Relaxed structures from a DFT study of interstitial H near the interface of Al2O3 on As-terminated GaAs(001)

They can include metastable forms and reference structures, such as a clean host or a free molecule. Learned potentials proposed many of the starting structures, and made any amorphous part.

A periodic cell (Al56As56Ga48H5O78, charge -1), relaxed in r2SCAN:
243
Lattice="11.3358 0 0 0 11.3358 0 -0.0883 -0.3394 31.3893" pbc="T T T"
As 9.554 3.505 0.234
As 3.632 3.683 0.222
As 1.125 6.628 0.324
As 7.475 7.394 0.254
As 0.841 0.465 0.397
H 0.057 5.575 0.571
As 10.292 10.082 0.575
As 4.818 10.236 0.771
As 6.527 0.674 0.935
Ga 8.505 5.427 1.431
Ga 11.163 2.571 1.724
Ga 5.322 2.79 1.725
Ga 2.707 5.349 1.703
Ga 0.016 8.145 1.851
Ga 5.886 8.246 1.862
Ga 2.731 11.096 1.911
Ga 8.537 11.011 2.085
As 7.036 4.042 3.022
As 4.229 6.813 3.074
As 1.327 3.926 3.192
As 9.816 6.758 3.161
As 4.109 1.25 3.295
As 9.911 1.197 3.344
As 1.422 9.56 3.286
As 7.118 9.599 3.463
Ga 5.627 5.39 4.515
Ga 8.383 2.642 4.584
Ga 11.251 5.357 4.576
Ga 2.856 8.137 4.632
Ga 2.701 2.601 4.712
Ga 8.519 8.113 4.739
Ga 11.318 11.021 4.674
Ga 5.582 11.105 4.663
As 7.032 1.177 6.041
As 4.211 4.011 6.028
As 9.837 3.98 6.048
As 1.381 6.742 6.019
As 1.358 1.111 6.109
As 7.008 6.739 6.07
As 4.202 9.624 6.056
As 9.915 9.598 6.091
Ga 5.606 2.577 7.447
Ga 8.457 11.049 7.441
Ga 11.247 2.533 7.464
Ga 2.79 5.374 7.474
Ga 8.436 5.356 7.49
Ga 0.001 8.171 7.459
Ga 5.625 8.21 7.46
Ga 2.791 11.026 7.495
As 4.224 1.133 8.874
As 9.858 1.11 8.896
As 1.361 3.935 8.874
As 7.025 3.942 8.903
As 4.204 6.803 8.889
As 9.884 6.78 8.87
As 1.383 9.584 8.896
As 7.051 9.622 8.871
Ga 2.789 2.525 10.293
Ga 8.439 2.522 10.311
Ga 11.276 5.348 10.286
Ga 5.627 5.389 10.294
Ga 2.793 8.192 10.328
Ga 8.469 8.191 10.283
Ga 11.278 10.988 10.284
Ga 5.651 11.059 10.287
As 1.376 1.063 11.67
As 4.215 3.974 11.694
As 9.825 3.974 11.713
As 1.369 6.735 11.715
As 7.069 6.773 11.725
As 4.227 9.643 11.691
As 9.856 9.586 11.73
As 7.071 1.096 11.753
Ga 11.236 2.471 13.003
Ga 5.669 2.595 13.094
Ga 11.247 8.11 13.108
Ga 5.668 8.247 13.075
Ga 2.817 11.035 13.132
Ga 2.788 5.337 13.155
Ga 8.431 5.359 13.232
Ga 8.477 10.998 13.204
As 1.349 3.786 14.422
As 9.942 1.104 14.529
As 4.246 1.214 14.474
As 4.277 6.835 14.495
As 1.372 9.515 14.452
As 7.026 9.561 14.613
As 7.022 3.912 14.671
As 9.892 6.748 14.66
Ga 11.216 5.049 15.887
Ga 2.822 8.202 15.915
Ga 0.105 10.993 15.896
Ga 5.654 11.162 15.891
Ga 2.783 2.512 15.983
Ga 5.474 5.326 16.013
Ga 8.518 2.441 16.058
Ga 8.529 8.241 16.119
As 1.901 6.082 16.996
As 3.708 10.217 17.145
As 9.577 10.158 17.141
As 1.849 0.622 17.391
As 3.684 4.363 17.427
As 7.033 1.044 17.529
As 10.133 3.577 17.469
As 7.056 6.676 17.491
H 5.935 2.131 17.699
H 1.397 6.297 18.41
Al 8.707 5.183 18.562
Al 10.057 9.821 19.401
Al 4.267 10.237 19.494
O 9.757 6.081 19.652
Al 6.406 7.362 19.713
O 10.92 8.299 19.925
O 5.084 8.7 19.996
O 5.338 0.262 20.093
O 8.207 4.302 20.123
O 8.425 10.101 20.106
O 2.754 1.958 20.249
O 2.267 7.466 20.194
O 2.598 10.276 20.152
Al 7.288 0.087 20.314
Al 1.511 0.532 20.407
O 5.497 3.227 20.417
Al 1.216 9.038 20.368
O 0.093 10.617 20.389
O 5.148 6.227 20.459
O 8.27 1.567 20.559
Al 4.467 1.769 20.576
O 0.285 1.922 20.617
O 0.375 4.596 20.586
Al 1.571 5.882 20.734
Al 3.961 7.527 20.702
Al 7.267 3.04 20.804
O 2.864 4.652 20.777
O 7.758 7.71 20.774
Al 1.558 3.238 20.918
Al 9.907 4.722 20.891
Al 9.608 7.388 20.878
Al 4.606 4.668 21.144
Al 10.003 1.621 21.287
Al 7.887 9.183 21.871
O 9.714 3.238 22.054
O 9.734 6.025 22.124
O 9.626 8.848 22.118
O 1.091 9.009 22.143
O 7.224 10.869 22.118
O 1.84 0.569 22.265
O 4.431 1.685 22.345
O 1.357 6.34 22.449
O 3.782 7.688 22.435
Al 10.953 10.059 22.369
O 10.146 0.329 22.46
O 7.039 2.9 22.579
O 1.519 3.415 22.856
O 4.831 4.488 22.866
O 4.211 10.215 22.889
Al 3.468 0.355 23.032
Al 2.089 7.87 23.017
O 6.699 8.471 23.167
Al 4.96 8.769 23.271
Al 5.495 2.581 23.449
Al 8.595 3.039 23.421
Al 1.405 1.762 23.523
Al 1.349 5.043 23.652
Al 7.519 0.173 23.757
Al 9.538 5.927 23.847
O 8.655 1.5 24.196
O 11.211 10.254 24.164
O 6.013 0.888 24.339
O 8.521 4.496 24.364
O 8.769 7.369 24.445
Al 10.06 0.338 24.486
O 2.783 1.122 24.492
O 0.004 1.682 24.504
O 11.128 5.398 24.538
O 8.665 10.357 24.545
Al 4.628 5.017 24.611
O 2.756 5.612 24.574
O 2.075 8.464 24.664
Al 6.754 7.627 24.841
O 4.941 8.201 24.94
O 5.16 3.314 24.979
O 6.318 5.901 25.054
Al 9.125 8.847 25.367
Al 0.785 9.486 25.405
Al 3.493 8.949 25.82
Al 7.553 4.866 25.873
O 4.232 10.556 25.899
Al 5.596 0.317 25.975
Al 2.859 0.522 26.191
Al -0.005 1.937 26.26
Al 10.852 5.058 26.319
O 7.593 8.448 26.29
O 10.731 8.734 26.3
O 4.11 4.942 26.421
Al 2.717 5.981 26.41
O 1.904 10.329 26.399
O 10.317 0.479 26.46
O 10.643 3.421 26.643
O 9.079 5.599 26.62
O 4.46 1.48 26.81
O 1.672 1.81 26.842
Al 4.864 3.373 26.765
O 6.981 -0.055 26.863
O 1.083 5.594 26.951
O 3.168 7.637 26.98
O 6.652 3.849 27.065
Al 7.729 8.297 28.026
Al 11.118 8.682 28.124
Al 10.288 0.318 28.241
O 4.081 3.183 28.439
Al 8.892 5.533 28.398
H 4.945 5.789 28.539
O 7.474 6.617 28.495
Al 6.935 0.013 28.587
Al 1.531 2.278 28.594
O 9.419 8.561 28.639
Al 4.488 1.395 28.73
O 1.019 7.602 28.676
O 0.175 10.363 28.661
O 11.08 1.796 28.774
Al 6.984 3.395 28.846
O 8.684 3.824 28.815
Al 2.956 7.67 28.8
O 6.355 1.76 28.941
O 10.541 5.465 28.906
Al 1.014 5.7 28.899
O 5.098 -0.289 28.953
O 8.789 -0.036 29.084
O 2.643 0.936 29.086
O 2.817 5.858 29.073
O 1.023 3.844 29.186
O 7.121 9.493 29.194
Al 10.498 3.546 29.382
O 4.797 7.844 29.381
O 2.866 9.432 29.402
Al 4.186 4.601 29.534
Al 6.051 6.384 29.64
Al 1.722 10.768 29.572
Al 4.666 9.561 29.781
O 6.108 4.517 29.87
Al 8.792 9.69 29.957
H 6.821 0.441 30.868

A periodic cell (Al56As56Ga48H5O78, charge +1), relaxed in r2SCAN:
243
Lattice="11.3358 0 0 0 11.3358 0 -0.0883 -0.3394 31.3893" pbc="T T T"
As 9.583 3.446 0.04
As 1.097 6.496 0.294
As 7.522 7.28 0.294
As 0.861 0.372 0.371
As 3.654 3.503 0.446
H 0.034 5.444 0.552
As 10.319 9.994 0.564
As 4.845 10.147 0.727
As 6.561 0.576 0.924
Ga 8.569 5.266 1.417
Ga 11.136 2.516 1.63
Ga 2.685 5.282 1.782
Ga 0.029 8.053 1.837
Ga 5.412 2.646 1.871
Ga 5.884 8.173 1.876
Ga 2.747 11.006 1.897
Ga 8.572 10.924 2.089
As 7.092 3.973 3.056
As 4.235 6.749 3.085
As 9.828 6.666 3.139
As 1.279 3.839 3.189
As 4.114 1.127 3.328
As 9.93 1.15 3.303
As 1.436 9.474 3.266
As 7.134 9.524 3.455
Ga 5.645 5.328 4.534
Ga 8.421 2.561 4.617
Ga 11.248 5.286 4.6
Ga 2.698 2.532 4.707
Ga 8.537 8.036 4.734
Ga 2.863 8.075 4.653
Ga -0.002 10.964 4.651
Ga 5.601 11.011 4.698
As 7.048 1.106 6.048
As 4.217 3.942 6.015
As 1.387 6.677 6.022
As 1.364 1.046 6.103
As 9.848 3.916 6.073
As 7.024 6.68 6.073
As 9.93 9.54 6.069
As 4.209 9.55 6.076
Ga 5.617 2.517 7.451
Ga 11.267 2.472 7.481
Ga 2.805 5.312 7.479
Ga 8.444 5.301 7.509
Ga 0.011 8.121 7.461
Ga 5.641 8.146 7.48
Ga 2.8 10.973 7.506
Ga 8.477 10.983 7.451
As 4.231 1.083 8.878
As 9.871 1.054 8.902
As 1.377 3.882 8.881
As 7.029 3.889 8.908
As 4.216 6.743 8.895
As 9.893 6.736 8.872
As 1.389 9.535 8.899
As 7.064 9.569 8.879
Ga 2.805 2.479 10.309
Ga 8.453 2.477 10.316
Ga 5.638 5.338 10.311
Ga 11.29 5.306 10.289
Ga 2.807 8.145 10.33
Ga 8.482 8.146 10.299
Ga 11.291 10.943 10.3
Ga 5.663 11.015 10.293
As 1.387 1.023 11.685
As 4.223 3.932 11.713
As 9.839 3.935 11.714
As 1.381 6.697 11.717
As 7.081 6.728 11.737
As 4.235 9.602 11.693
As 9.864 9.551 11.743
As 7.078 1.062 11.756
Ga 11.252 2.445 13.015
Ga 5.685 2.559 13.11
Ga 11.264 8.077 13.11
Ga 5.678 8.211 13.077
Ga 2.831 10.996 13.146
Ga 2.794 5.304 13.167
Ga 8.452 5.321 13.243
Ga 8.485 10.977 13.211
As 1.356 3.761 14.447
As 9.947 1.091 14.542
As 4.259 1.18 14.491
As 4.28 6.808 14.501
As 1.374 9.488 14.468
As 7.034 9.536 14.61
As 7.038 3.881 14.688
As 9.922 6.715 14.663
Ga 11.232 5.026 15.923
Ga 2.816 8.163 15.925
Ga 0.104 10.98 15.901
Ga 5.655 11.116 15.906
Ga 2.802 2.488 15.994
Ga 5.499 5.317 16.012
Ga 8.54 2.431 16.087
Ga 8.557 8.223 16.087
As 1.931 6.044 17.038
As 9.567 10.151 17.133
As 3.68 10.197 17.151
As 1.838 0.616 17.405
As 3.729 4.331 17.437
As 7.037 1.01 17.547
As 10.12 3.586 17.525
As 7.082 6.708 17.453
H 5.937 2.09 17.731
H 1.446 6.257 18.462
Al 8.697 5.228 18.584
Al 10.034 9.859 19.395
Al 4.232 10.31 19.478
Al 6.402 7.48 19.624
O 9.74 6.128 19.684
O 10.894 8.354 19.958
O 5.098 8.822 20.019
O 5.304 0.316 20.088
O 8.407 10.158 20.119
Al 7.267 0.163 20.208
O 8.174 4.374 20.169
O 5.064 6.341 20.156
O 2.223 7.531 20.244
O 2.578 10.34 20.206
O 2.723 1.993 20.287
Al 1.465 0.592 20.392
O 5.488 3.232 20.354
Al 1.181 9.1 20.39
O 0.05 10.677 20.416
O 8.261 1.623 20.547
Al 4.438 1.807 20.562
O 0.255 1.987 20.603
Al 3.952 7.62 20.64
O 0.348 4.658 20.665
O 2.82 4.677 20.702
Al 7.242 3.084 20.795
Al 4.594 4.765 20.815
Al 1.557 5.93 20.776
O 7.731 7.769 20.757
Al 1.532 3.289 20.923
Al 9.885 4.78 20.921
Al 9.585 7.441 20.9
Al 9.983 1.669 21.276
Al 7.867 9.27 21.809
O 9.695 3.278 22.065
O 9.591 8.923 22.146
O 7.197 10.951 22.115
O 9.772 6.091 22.165
O 1.055 9.071 22.171
O 1.725 0.648 22.302
O 4.402 1.67 22.347
O 3.802 7.781 22.388
Al 10.921 10.142 22.385
O 10.129 0.424 22.514
O 4.956 4.96 22.476
O 1.441 6.36 22.537
O 7.006 2.872 22.585
O 1.529 3.464 22.915
Al 3.335 0.395 23.012
Al 2.11 7.954 22.981
O 4.106 10.272 23.075
O 6.694 8.562 23.155
Al 4.955 8.848 23.247
Al 8.584 3.055 23.41
Al 5.573 2.316 23.453
Al 1.33 1.829 23.603
Al 1.399 5.069 23.734
Al 7.573 0.177 23.752
Al 9.591 5.951 23.883
Al 4.747 5.196 24.118
O 11.215 10.33 24.194
O 8.631 1.549 24.255
O 8.503 4.537 24.316
O 6.05 0.872 24.438
O 2.743 1.141 24.524
O 8.732 7.374 24.453
Al 10.067 0.412 24.576
O 5.037 3.482 24.645
O 2.972 5.539 24.625
O 8.681 10.399 24.589
O -0.034 1.811 24.659
O 11.156 5.388 24.657
O 2.067 8.417 24.674
Al 6.743 7.705 24.795
O 4.939 8.272 24.923
O 6.23 5.955 25.004
Al 9.12 8.861 25.35
Al 0.767 9.456 25.379
Al 7.545 4.952 25.77
Al 3.479 8.961 25.824
Al 5.614 0.285 26.08
O 4.221 10.583 26.075
Al 2.79 0.508 26.21
O 7.556 8.516 26.257
O 10.722 8.691 26.282
Al 4.983 3.272 26.365
Al 2.773 5.923 26.393
O 1.897 10.275 26.381
O 10.294 0.484 26.516
Al -0.03 1.97 26.462
Al 10.838 5.12 26.515
O 8.994 5.648 26.577
O 4.518 1.603 26.808
O 6.605 3.834 26.847
O 3.829 4.53 26.828
O 1.702 1.842 26.868
O 7.014 0.03 26.976
O 10.575 3.463 26.971
O 1.177 5.552 26.955
O 3.259 7.553 26.956
H 3.487 4.02 27.649
Al 7.674 8.388 27.989
Al 11.099 8.62 28.111
Al 10.31 0.255 28.29
Al 8.822 5.676 28.363
O 7.372 6.708 28.446
O 10.543 5.549 28.595
O 9.375 8.557 28.613
Al 6.937 0.123 28.697
O 11.167 1.734 28.705
Al 1.714 2.317 28.658
O 3.505 3.046 28.743
Al 6.786 3.58 28.699
O 1.061 7.575 28.653
O 0.175 10.277 28.659
Al 4.399 1.397 28.788
O 8.452 4.038 28.835
Al 2.983 7.639 28.77
O 5.13 -0.235 28.995
O 2.631 0.768 29.029
O 6.195 1.954 28.956
Al 1.035 5.702 28.95
O 8.789 -0.038 29.144
Al 10.491 3.501 29.058
O 0.974 3.866 29.169
O 2.908 5.834 29.15
O 7.069 9.504 29.236
O 4.843 7.753 29.281
O 5.607 4.816 29.355
O 2.951 9.363 29.354
Al 1.735 10.653 29.562
Al 6.088 6.527 29.732
Al 4.766 9.522 29.728
Al 3.882 4.443 29.849
Al 8.771 9.665 29.991
H 6.832 0.449 30.85

A periodic cell (Al56As56Ga48H5O78, net moment 1 μB), relaxed in r2SCAN:
243
Lattice="11.3358 0 0 0 11.3358 0 -0.0883 -0.3394 31.3893" pbc="T T T"
As 9.638 3.434 0.039
As 3.679 3.494 0.246
As 1.099 6.508 0.253
As 7.544 7.238 0.311
As 1.101 0.512 0.413
H 0.041 5.451 0.515
As 10.299 10.05 0.489
As 4.916 10.142 0.718
As 6.612 0.582 0.905
Ga 8.584 5.234 1.408
Ga 11.239 2.474 1.571
Ga 2.72 5.259 1.668
Ga 11.321 8.126 1.734
Ga 5.431 2.652 1.758
Ga 5.92 8.164 1.868
Ga 2.863 11.057 1.882
Ga 8.61 10.894 2.037
As 7.102 3.948 3.022
As 4.251 6.727 3.034
As 1.341 3.837 3.134
As 9.872 6.671 3.096
As 1.475 9.489 3.185
As 9.965 1.143 3.254
As 4.202 1.164 3.317
As 7.168 9.525 3.442
Ga 5.667 5.321 4.492
Ga 11.3 5.292 4.541
Ga 8.46 2.539 4.571
Ga 2.868 8.075 4.587
Ga 0.039 10.959 4.59
Ga 2.742 2.536 4.675
Ga 8.578 8.03 4.7
Ga 5.656 11.02 4.683
As 7.096 1.105 6.042
As 4.249 3.944 6.001
As 9.885 3.917 6.022
As 1.418 6.678 5.993
As 7.052 6.676 6.038
As 4.23 9.546 6.029
As 9.971 9.541 6.036
As 1.394 1.043 6.064
Ga 5.649 2.512 7.43
Ga 11.292 2.469 7.44
Ga 0.037 8.118 7.432
Ga 5.662 8.144 7.44
Ga 8.518 10.974 7.43
Ga 2.831 5.314 7.454
Ga 8.475 5.293 7.468
Ga 2.825 10.966 7.468
As 9.914 6.731 8.849
As 4.253 1.076 8.856
As 9.902 1.053 8.884
As 1.397 3.879 8.858
As 7.058 3.889 8.889
As 4.239 6.745 8.876
As 1.413 9.533 8.879
As 7.087 9.563 8.855
Ga 2.822 2.473 10.284
Ga 8.474 2.469 10.298
Ga -0.029 5.298 10.269
Ga 5.659 5.335 10.289
Ga 2.824 8.142 10.313
Ga 8.499 8.137 10.277
Ga -0.021 10.938 10.283
Ga 5.683 11.006 10.272
As 1.404 1.021 11.675
As 7.094 1.055 11.745
As 4.238 3.927 11.697
As 9.853 3.93 11.706
As 1.391 6.692 11.706
As 7.096 6.724 11.726
As 9.877 9.546 11.729
As 4.252 9.598 11.684
Ga 11.261 2.435 13.008
Ga 5.694 2.552 13.098
Ga 11.268 8.069 13.104
Ga 5.691 8.204 13.07
Ga 2.844 10.992 13.135
Ga 2.804 5.296 13.153
Ga 8.459 5.314 13.235
Ga 8.497 10.967 13.204
As 1.359 3.758 14.442
As 9.953 1.083 14.544
As 4.267 1.177 14.488
As 4.291 6.8 14.495
As 1.382 9.483 14.459
As 7.038 9.531 14.614
As 7.041 3.876 14.685
As 9.914 6.714 14.669
Ga 11.229 5.023 15.918
Ga 2.827 8.161 15.914
Ga 0.112 10.967 15.901
Ga 5.66 11.115 15.911
Ga 2.802 2.483 15.989
Ga 5.489 5.299 16.016
Ga 8.539 2.423 16.089
Ga 8.541 8.215 16.113
As 1.926 6.047 17.026
As 9.576 10.137 17.146
As 3.692 10.187 17.157
As 1.847 0.606 17.404
As 3.712 4.328 17.443
As 10.115 3.589 17.525
As 7.045 6.692 17.501
As 7.037 1.007 17.56
H 5.937 2.089 17.739
H 1.449 6.275 18.448
Al 8.684 5.216 18.601
Al 10.023 9.849 19.414
Al 4.221 10.271 19.497
O 9.723 6.12 19.705
Al 6.387 7.416 19.706
O 10.884 8.339 19.974
O 5.058 8.753 20.033
O 5.282 0.293 20.105
O 8.397 10.151 20.135
O 8.163 4.357 20.181
O 2.56 10.315 20.198
Al 7.25 0.148 20.256
O 2.708 1.991 20.288
O 2.217 7.502 20.264
Al 1.458 0.577 20.413
O 5.469 3.237 20.413
O 5.107 6.274 20.413
Al 1.172 9.084 20.403
O 0.042 10.663 20.427
O 8.236 1.617 20.585
Al 4.424 1.794 20.586
O 0.24 1.972 20.623
O 0.34 4.642 20.658
Al 3.932 7.568 20.706
Al 7.228 3.081 20.839
O 2.825 4.68 20.798
Al 1.538 5.915 20.806
O 7.727 7.76 20.796
Al 9.871 4.771 20.939
Al 9.575 7.433 20.926
Al 1.516 3.272 20.952
Al 4.582 4.703 21.053
Al 9.965 1.669 21.299
Al 7.856 9.266 21.85
O 9.678 3.28 22.083
O 7.173 10.943 22.122
O 9.745 6.076 22.188
O 9.584 8.915 22.159
O 1.044 9.061 22.183
O 1.741 0.625 22.3
O 4.38 1.709 22.365
O 3.763 7.719 22.45
Al 10.911 10.133 22.396
O 10.121 0.412 22.515
O 6.98 2.926 22.627
O 1.37 6.353 22.551
O 4.866 4.585 22.772
O 1.478 3.447 22.915
Al 3.37 0.401 23.03
Al 2.064 7.931 23.017
O 4.094 10.245 23.009
O 6.663 8.545 23.167
Al 4.924 8.82 23.276
Al 8.557 3.076 23.432
Al 5.424 2.59 23.485
Al 1.32 1.801 23.596
Al 7.496 0.249 23.748
Al 1.317 5.048 23.74
Al 9.551 5.959 23.912
O 8.618 1.564 24.249
O 11.175 10.317 24.206
O 6 0.993 24.392
O 8.49 4.537 24.367
Al 4.645 5.139 24.427
O 2.731 1.145 24.511
O 8.737 7.408 24.463
Al 10.024 0.41 24.557
O -0.063 1.798 24.628
O 8.625 10.428 24.564
O 11.109 5.392 24.676
O 2.816 5.534 24.663
O 2.026 8.42 24.701
Al 6.742 7.697 24.808
O 4.829 3.428 24.939
O 4.899 8.229 24.942
O 6.265 5.951 25.009
Al 9.106 8.908 25.352
Al 0.751 9.498 25.413
Al 7.517 4.922 25.831
Al 3.459 9.039 25.816
Al 5.614 0.367 26.018
O 4.258 10.605 25.968
Al 2.842 0.56 26.204
O 7.54 8.542 26.251
O 10.707 8.75 26.318
Al -0.063 1.984 26.417
Al 2.668 6.129 26.374
O 1.926 10.332 26.357
O 10.276 0.498 26.518
Al 10.806 5.142 26.534
O 4.221 5.2 26.637
O 8.973 5.661 26.612
Al 4.736 3.352 26.721
O 4.464 1.534 26.814
O 1.678 1.891 26.803
O 7.001 0.081 26.932
O 6.525 3.867 26.923
O 10.575 3.478 26.956
O 1.137 5.619 26.97
O 3.176 7.715 26.99
H 4.811 5.663 27.252
Al 7.669 8.419 27.98
Al 11.083 8.699 28.16
Al 10.298 0.287 28.304
O 3.778 3.205 28.365
Al 8.816 5.711 28.402
O 7.367 6.749 28.46
Al 1.662 2.346 28.561
O 10.543 5.542 28.627
O 9.354 8.606 28.617
Al 6.935 0.165 28.652
O 11.169 1.771 28.699
Al 6.803 3.606 28.724
O 1.036 7.637 28.693
O 0.207 10.353 28.68
Al 4.433 1.436 28.761
Al 2.951 7.74 28.801
O 8.463 4.067 28.861
O 5.135 -0.192 28.989
O 2.664 0.905 28.981
O 6.231 1.972 28.959
Al 1.037 5.755 28.966
O 8.76 -0.023 29.122
Al 10.508 3.542 29.09
O 1.042 3.897 29.132
O 2.908 5.91 29.068
O 7.009 9.521 29.203
O 5.625 4.904 29.299
O 4.83 7.784 29.28
O 2.972 9.459 29.375
Al 1.778 10.774 29.593
Al 3.888 4.493 29.655
Al 4.824 9.56 29.715
Al 6.094 6.583 29.778
Al 8.696 9.684 30.028
H 6.89 0.447 30.836

A periodic cell (Al56As56Ga48H5O78, net moment 1 μB), relaxed in r2SCAN:
243
Lattice="11.3358 0 0 0 11.3358 0 -0.0883 -0.3394 31.3893" pbc="T T T"
As 3.619 3.584 0.247
As 10.099 4.015 0.247
As 1.195 6.636 0.3
As 7.443 7.288 0.304
As 0.806 0.39 0.401
H 11.209 5.159 0.416
As 10.253 10.019 0.561
As 4.806 10.158 0.715
As 6.505 0.59 0.919
Ga 8.453 5.408 1.572
Ga 5.314 2.685 1.742
Ga 2.706 5.307 1.699
Ga 11.245 2.481 1.753
Ga 0.011 8.076 1.831
Ga 5.838 8.197 1.877
Ga 2.716 11.024 1.897
Ga 8.52 10.936 2.084
As 7.016 3.957 3.035
As 4.208 6.764 3.086
As 1.35 3.88 3.211
As 9.822 6.728 3.196
As 4.092 1.172 3.296
As 9.874 1.171 3.307
As 1.406 9.499 3.276
As 7.099 9.541 3.462
Ga 5.621 5.356 4.529
Ga 8.381 2.594 4.618
Ga 11.254 5.303 4.601
Ga 2.837 8.091 4.649
Ga 2.721 2.556 4.732
Ga 11.315 10.995 4.651
Ga 5.577 11.051 4.678
Ga 8.518 8.093 4.767
As 7.023 1.129 6.049
As 4.222 3.97 6.036
As 1.373 6.7 6.03
As 1.349 1.075 6.099
As 9.833 3.938 6.059
As 7.009 6.701 6.072
As 4.189 9.579 6.059
As 9.917 9.586 6.088
Ga 5.61 2.539 7.467
Ga 11.247 2.494 7.48
Ga 2.791 5.334 7.487
Ga 8.433 5.324 7.507
Ga -0.005 8.146 7.467
Ga 5.618 8.172 7.471
Ga 2.781 10.991 7.502
Ga 8.456 11.017 7.462
As 4.214 1.1 8.875
As 9.855 1.08 8.906
As 1.359 3.902 8.879
As 7.024 3.911 8.912
As 4.2 6.769 8.894
As 9.879 6.756 8.87
As 1.377 9.554 8.9
As 7.045 9.589 8.874
Ga 2.787 2.496 10.307
Ga 8.439 2.497 10.328
Ga 11.274 5.324 10.294
Ga 5.625 5.361 10.308
Ga 2.791 8.164 10.338
Ga 8.465 8.164 10.296
Ga 5.645 11.031 10.296
Ga 11.276 10.96 10.3
As 1.372 1.039 11.677
As 4.209 3.95 11.701
As 9.822 3.956 11.718
As 1.365 6.712 11.719
As 7.065 6.75 11.73
As 4.223 9.619 11.695
As 9.85 9.563 11.736
As 7.065 1.072 11.756
Ga 11.235 2.454 13.013
Ga 5.667 2.575 13.105
Ga 11.245 8.09 13.119
Ga 5.668 8.228 13.085
Ga 2.815 11.014 13.145
Ga 2.786 5.319 13.168
Ga 8.428 5.342 13.246
Ga 8.473 10.98 13.216
As 1.343 3.771 14.429
As 9.937 1.091 14.534
As 4.242 1.197 14.48
As 4.276 6.821 14.497
As 1.367 9.498 14.458
As 7.023 9.546 14.621
As 7.017 3.898 14.676
As 9.889 6.735 14.668
Ga 11.213 5.036 15.9
Ga 2.821 8.188 15.922
Ga 0.1 10.98 15.903
Ga 5.649 11.148 15.903
Ga 2.781 2.5 15.99
Ga 5.472 5.317 16.024
Ga 8.514 2.43 16.069
Ga 8.529 8.231 16.134
As 1.897 6.078 16.996
As 9.565 10.162 17.147
As 3.701 10.208 17.156
As 1.843 0.613 17.39
As 3.678 4.355 17.433
As 7.023 1.041 17.535
As 10.122 3.57 17.48
As 7.052 6.677 17.495
H 5.926 2.13 17.694
H 1.407 6.321 18.405
Al 8.703 5.19 18.573
Al 10.056 9.848 19.415
Al 4.265 10.256 19.51
O 9.769 6.096 19.64
Al 6.422 7.383 19.719
O 10.926 8.324 19.912
O 5.092 8.719 19.995
O 5.333 0.282 20.11
O 8.209 4.334 20.145
O 8.422 10.137 20.117
O 2.262 7.459 20.216
O 2.592 10.284 20.169
Al 7.28 0.122 20.323
O 2.755 1.953 20.252
Al 1.505 0.544 20.426
O 5.507 3.237 20.439
Al 1.215 9.042 20.386
O 0.087 10.632 20.423
O 5.164 6.245 20.454
O 8.273 1.594 20.57
Al 4.465 1.789 20.601
O 0.286 1.935 20.602
O 0.405 4.599 20.576
Al 3.969 7.537 20.687
Al 7.274 3.068 20.832
O 2.9 4.648 20.813
Al 1.6 5.869 20.78
O 7.782 7.737 20.772
Al 1.573 3.234 20.934
Al 9.939 4.743 20.883
Al 9.63 7.412 20.866
Al 4.643 4.692 21.171
Al 10.012 1.642 21.285
Al 7.908 9.23 21.857
O 9.728 3.259 22.039
O 9.831 6.067 22.106
O 9.643 8.895 22.115
O 7.231 10.913 22.131
O 1.088 9.002 22.163
O 1.801 0.597 22.288
O 4.39 1.721 22.372
O 3.797 7.716 22.416
Al 10.973 10.101 22.382
O 10.177 0.382 22.498
O 1.396 6.302 22.498
O 7.034 2.92 22.611
O 1.548 3.406 22.865
O 4.922 4.534 22.887
O 4.215 10.25 22.888
Al 3.433 0.37 23.038
Al 2.107 7.851 23.009
O 6.711 8.515 23.149
Al 4.964 8.801 23.248
Al 8.611 3.068 23.406
Al 5.448 2.646 23.466
Al 1.382 1.783 23.586
Al 1.467 5.005 23.724
Al 7.501 0.229 23.771
Al 9.664 5.971 23.826
O 8.652 1.543 24.211
O 11.215 10.294 24.2
O 8.633 4.557 24.29
O 5.992 0.952 24.352
O 8.838 7.396 24.415
Al 10.048 0.387 24.507
O 2.708 1.018 24.533
O -0.026 1.776 24.591
O 11.213 5.365 24.589
O 2.882 5.714 24.564
O 8.659 10.406 24.556
Al 4.715 5.075 24.662
O 2.078 8.444 24.652
Al 6.757 7.677 24.794
O 4.946 8.216 24.917
O 4.878 3.296 24.977
O 6.371 5.948 24.979
Al 9.143 8.879 25.326
Al 0.784 9.439 25.391
H 2.365 3.456 25.746
Al 7.671 4.965 25.746
Al 3.492 8.947 25.803
O 4.234 10.544 25.917
Al 5.53 0.403 25.97
Al 2.777 0.399 26.214
O 7.598 8.488 26.244
O 10.726 8.727 26.301
Al -0.034 1.961 26.354
Al 10.9 5.112 26.373
Al 2.761 6.028 26.365
O 10.246 0.532 26.513
Al 3.859 3.279 26.471
O 4.197 5.054 26.544
O 1.912 10.185 26.452
O 9.149 5.692 26.578
O 4.267 1.452 26.822
O 6.937 3.879 26.812
O 6.915 0.055 26.881
O 10.68 3.478 26.945
O 1.565 1.566 26.979
O 1.135 5.672 26.967
O 3.183 7.661 26.985
Al 7.71 8.365 27.974
Al 11.104 8.696 28.114
Al 10.28 0.335 28.283
Al 8.846 5.587 28.34
O 3.515 3.104 28.39
Al 6.828 3.554 28.496
O 7.453 6.694 28.483
Al 6.882 0.168 28.587
Al 1.645 2.3 28.65
O 9.385 8.638 28.618
Al 4.376 1.399 28.709
O 1.016 7.626 28.713
O 0.16 10.36 28.69
O 10.527 5.504 28.782
Al 2.94 7.692 28.771
O 11.067 1.795 28.854
O 6.17 1.953 28.885
O 8.532 3.944 28.926
Al 1.012 5.728 28.881
O 5.109 -0.233 28.982
Al 10.496 3.562 28.984
O 8.725 0.03 29.107
O 1.009 3.882 29.149
O 2.87 5.884 29.088
O 2.631 0.873 29.215
O 7.051 9.496 29.199
O 5.644 4.804 29.26
O 4.837 7.755 29.279
O 2.943 9.41 29.39
Al 3.889 4.463 29.526
Al 1.733 10.709 29.581
Al 6.083 6.496 29.67
Al 4.784 9.523 29.699
Al 8.736 9.741 29.934
H 6.789 0.419 30.848
